Computed values

formula  space group  theory  energy of mixing ΔE_mix (reference states: CoN and FeN, both in space group F-43m) [meV/atom]
CoFe3N4  P-43m  RPA@r2SCAN  -20.66